Computed values

| compound | symmetry | functional | formation energy [eV/atom] |
|---|---|---|---|
| TiMoPt$_{4}$Ag$_{2}$ | P-4m2, tetragonal | r2SCAN | -0.2 |
| MgPb$_{4}$S$_{5}$ | R-3m, rhombohedral | vdW-DF-cx | -0.9 |